Computed values

When ordered Mg₀.₅Hg₀.₅O (space group No. 166) (+2.4% [0001] uniaxial strain, lateral dimensions fixed) is calculated with DD-RSH-CAM, the calculated minimum direct band gap is 4.307 eV.